breaking of the Y-O bond in a cluster model of Y2O3, YCl2(H2O)-OY(OH)2(H2O), by aqueous H2O2 along a pathway that preserves the latter's O-O bond, 3 further explicit waters, etchant at 1 mol/L, a path on which the metal first binds the new group | ωB97M-V/C-PCM//B3LYP-D4 (remark: this method missed its lab check; includes the metal's uptake of water; the metal may hold too few waters; forms with a further bridge, which can be much lower, were left out) | TS4 Gibbs energy ΔG referenced to the separate reactants at 25 °C (Y–O bond rupture) -71.3 kJ mol⁻¹ | ΔG of the product complex vs. separated reactants (25 °C) -95.7 kJ mol⁻¹
AlMe2(OiPr) adsorbed on amorphous InGaZnO4 with 6.9 OH per nm², coverage 0.86 per nm², intact | RPBE-D3//r2SCAN+rVV10 (remark: not checked against measurements; one small patch, and a learned potential made the glass; counts from the monomer, though the vapour can be largely dimers; the surface is metastable, as it has a lower form; a bond of the surface opens) | adsorption energy E_ads (negative = exothermic) -2.63 eV
amorphous In-Ga oxide (In:Ga = 3:1), O atom (bonded to 2 In and 1 Ga; 3.97 Å from the defect) at interstitial H (charge -1; as a hydroxyl; nearest metals In at 2.7 Å, In at 2.7 Å, In at 2.7 Å, In at 2.8 Å and In at 2.9 Å) | LAK on r2SCAN geometries (remark: such values missed their lab check; a learned potential made the glass; it may ionize in a larger cell; metals trap two of the electrons, and in HSE06 such forms are almost never as stable as charge +1) | ¹⁷O NMR quadrupolar coupling parameter C_Q 5.45 MHz
hexagonal aluminum nitride (P6_3mc), Sn substituting for N at the I2 intrinsic stacking fault on (0001), charge -1 | r2SCAN (remark: not checked against measurements) | dopant segregation energy at the site closest to the fault plane, taken from the side of the polar fault with the lower dopant energy, negative values meaning segregation is favored -0.137 eV | dopant segregation energy at the most favorable site near the fault, taken from the side of the polar fault with the lower dopant energy, negative values meaning segregation is favored -0.173 eV